Computed values

At the DD-r²SCAN level, Ga on Hf's site next to a vacancy of O in HfZrO4 (Pc) (on the O site with 2 Hf + 1 Zr neighbours at a mean 2.11 Å, net spin 0 μB at charge +1 and 1 μB at charge 0, in a metastable form at charge +1) (remark: one charge is never the lowest (negative U); such values missed their lab check) shows a vertical emission energy if radiative (electron capture at charge +1) of 0.66 eV and a vertical photoionization energy (electron release from charge 0) of 3.39 eV. According to rev-vdW-DF2, the reaction AlCpI2* → AlI2* + (Cp)* on Al-terminated NiAl(100) (remark: this method missed its lab check; an adsorbate's ring lies on the surface, and has nearly left its metal) has an activation barrier from the adsorbed reactant of 0.07 eV. According to DFT (r2SCAN), an O atom (bonded to 2 In and 2 Zn at 2.03 to 2.25 Å) (the lower in coupling of 2 such) in a-InZnO (In:Zn = 5:1) (pristine, quenched model 5) (remark: such values missed their lab check; a learned potential made the glass) has a quadrupole coupling C_Q of ¹⁷O of 2.25 MHz and a field-gradient asymmetry η of 0.62. According to ωB97M-V/C-PCM//B3LYP-D4, SiO2 etching by aqueous HF2⁻ plus NH4⁺ (cluster Si(OSiH3)(OH)2-OH, Si-O bond broken) (extra explicit H2O: 3, etchant: 1 mol/L, preassociated, mechanism: associative) (remark: this method missed its lab check) has a Gibbs energy barrier at 25 °C (largest rise from the reactants or any minimum reached first) of 47.1 kJ/mol and a log10 of the Eyring rate per bond in s⁻¹ (25 °C, 1 mol/L of preassociated etchant) of 4.5. At the RPBE//rev-vdW-DF2 level, the reaction CH3CH(CH3)OH* → CH3CH(CH2)OH* + H* on Ru(0001) precovered with 1.9 (MeCp) per nm² (1.59 nm² cell) (remark: the clean surface's cell may differ in width) shows an energy of the transition state less that on the clean surface, both relative to the gas of 0.55 eV. At the harmonic transition-state theory on r²SCAN+rVV10//rev-vdW-DF2 level, *MoO2Cl2 → *MoOCl2 + *O on CO*-precovered Mo(110), 7.1 CO* nm⁻² (cell cross-section 1.12 nm^2) (remark: the same calculation in rev-vdW-DF2 missed its lab check on clean surfaces' barriers; may be too fast, as any rise to the separated fragments isn't counted) shows a log10 of the reaction probability per collision from the gas (300 °C, if the layer doesn't block it) of 0.0. According to r²SCAN+rVV10, the reaction O-H* + MgCp2 → O-Mg(C5H5)* + CpH (first ligand exchange) on a-SiO2 (4.1 OH/nm²) (slab area 1.45 nm² per cell) (remark: one patch of a glass that a learned potential made; the reference surface relaxed to a lower form) has a length of the new Mg-O bond in the product of 1.88 Å. At the RPBE//rev-vdW-DF2 level, the reaction cyclo[CH(SiH)CHCHCHCH]* → cyclo[CH(Si)CHCHCHCH]* + H* on Si-terminated Mo5Si3(110) shows an activation barrier from the adsorbed reactant of 0.80 eV. At the DFT (r2SCAN) level, an H atom (neighbours In at 1.97 Å (which has 5 O), In at 1.97 Å (5 O); nearest O at 2.57 and 2.58 Å) at an O vacancy holding one H (charge -1; as H on metal; the missing O was bonded to 3 In and 1 Zn; nearest metals In at 2.0 Å, In at 2.1 Å, Zn at 2.4 Å, Zn at 3.2 Å and Zn at 3.2 Å) in amorphous In-Ga-Zn oxide (In:Ga:Zn = 2:1:3) (remark: such values missed their lab check, which had only other elements; a learned potential made the glass; it may ionize in a larger cell; metals trap two of the electrons, and in HSE06 such forms are almost never as stable as charge +1; includes a lasting rearrangement of the glass) shows a quadrupole coupling C_Q of ²H of 0.054 MHz and a field-gradient asymmetry η of 0.14. At the r²SCAN molecular dynamics level, the recoil ejection of SiF from the surface of Si(110), with one H on each top Si atom, then modified (H replaced by F: 4.8 per nm²) (kick along the outward normal to the group SiF as a whole, which has 3 Si-Si bonds to the surface and whose Si lies 1.29 Å below the highest atom, 1.25 nm² cell at 0 K) (remark: this method missed its lab check on differences between elements' cohesive energies; a weaker kick sends it skimming sideways, and might free it in the end; the threshold for a recoil of one of its atoms alone could be quite different) shows a threshold recoil energy of 9.25 eV and a ratio of the threshold recoil energy to the frozen-atom removal energy of 1.41. According to r²SCAN + one-dimensional multiphonon theory with HSE06 coupling, N on O's site in anatase TiO2 (I41/amd) (net spin 1 μB at charge 0 and 0 μB at charge -1) (remark: one charge is never the lowest (negative U); other routes probably dominate; depends on where the coupling is taken; such values missed their lab check badly, and real capture can be far faster) has a direct multiphonon capture cross-section at 300 K (electron capture at charge 0) of 1.4e-18 cm². At the DFT (r2SCAN) level, TiB2 (P6/mmm) (AlB2-type, (0001)[2-1-10] shear, other stress components relaxed) (remark: not checked against measurements) shows an engineering shear strain at the peak stress of 28 %. According to HSE06 on r²SCAN geometries, an In atom (neighbours O at 2.05, 2.07, 2.09, 2.18 and 2.42 Å; nearest metal In at 3.17 Å; 3.77 Å from the defect) at interstitial H (charge +1; as a hydroxyl; nearest metals In at 2.8 Å, Zn at 2.8 Å, In at 2.9 Å, Ga at 3.4 Å and In at 3.7 Å) in amorphous In-Ga-Zn oxide (In:Ga:Zn = 10:1:1) (remark: such values missed their lab check, which had only other elements; a learned potential made the glass; includes a lasting rearrangement of the glass) has a quadrupole coupling C_Q of ¹¹⁵In of -163 MHz and a field-gradient asymmetry η of 0.86. According to RPBE//r²SCAN+rVV10, the reaction HfI* + F* + HI(g) → HfI2* + HF(g) at a top Hf atom (originally bonded to 6 F) on amorphous HfOF2 (1.39 nm^2 surface supercell) (remark: not checked against measurements; a state may be metastable; one site of one small amorphous model) has a reaction energy of the ligand's uptake of 1.08 eV. At the optB88-vdW//rev-vdW-DF2 level, the reaction MoOCl4* → MoOCl3* + Cl* on Si-terminated tetragonal MoSi2(112) precovered with 6.5 Cl per nm² (1.24 nm² cell) (remark: the same calculation in rev-vdW-DF2 missed its lab check on clean surfaces' barriers; the saddle has no imaginary mode on a rigid slab; the surface itself rearranges; the layer rearranges into a higher form than its reference, and a lower one may exist; may include a further rebuilding of the surface; it binds differently on the clean surface) shows an energy of the transition state less that on the clean surface, both relative to the gas of 2.31 eV. At the DFT (r2SCAN) level, the W_Hf–V_Hf complex in monoclinic HfO2 (P2_1/c) (N↑ − N↓ equivalent to 1 μB at q = -1 and 0 μB at q = -2) (remark: one charge is never the lowest (negative U); such barriers missed their lab check, and real ones can be far lower) shows a classical capture barrier from the configuration-coordinate curves (electron capture at charge -1) of 1.20 eV.